{"formula": "amorphous indium gallium zinc oxide with an atomic ratio of In:Ga:Zn = 1:1:2", "case": "In atom (bonded to 5 O; 3.24 Å from the defect) at interstitial H (charge +1; as a hydroxyl; nearest metals In at 2.5 Å, Zn at 2.5 Å, Zn at 2.5 Å, Ga at 2.9 Å and In at 3.2 Å)", "xc": "DFT-r2SCAN", "remark": "such values missed their lab check, which had only other elements; a learned potential made the glass", "QCC C_Q for In-115 [MHz]": -181, "asymmetry ηQ of the quadrupole coupling tensor": 0.62}